Calculated properties

At the r2SCAN+rVV10 level, the removal of one surface atom as GeF2(g) on Ge(100)-(2×1):H (one H on each dimer atom) with 4.7 H per nm² replaced by F (periodic surface cell, 1.28 nm² in area) (remark: not checked against measurements; an upper bound) shows a lowest removal energy found among the sites, with any ligands supplied by the surface of 3.12 eV.